First-principles data

Y6MgZn2 (Immm, orthorhombic) by r2SCAN -> width of hyperbolic range 0.00 eV, mean interband ε2 from 800 to 2500 nm 41
La2In3 (Fdd2, orthorhombic) by r2SCAN -> width of hyperbolic range 0.00 eV, mean interband ε2 from 800 to 2500 nm 33
Ca2Au3Ga (Fmmm, orthorhombic) by r2SCAN -> width of hyperbolic range 0.81 eV, mean interband ε2 from 800 to 2500 nm 24
Ir2AuSi4 (R-3m, rhombohedral) by r2SCAN -> width of hyperbolic range 0.00 eV, mean interband ε2 from 800 to 2500 nm 21
Y4Pd3Cu (Pmm2, orthorhombic) by r2SCAN -> width of hyperbolic range 0.00 eV, mean interband ε2 from 800 to 2500 nm 32
Ba2Pd4In3Sb (P-4m2) by r2SCAN -> width of hyperbolic range 0.00 eV, mean interband ε2 from 800 to 2500 nm 36
Sr2Pd5Ga3 (Ibam) by r2SCAN -> width of hyperbolic range 0.00 eV, mean interband ε2 from 800 to 2500 nm 47
CuZn5 (Amm2, orthorhombic) by r2SCAN -> width of hyperbolic range 0.00 eV, mean interband ε2 from 800 to 2500 nm 16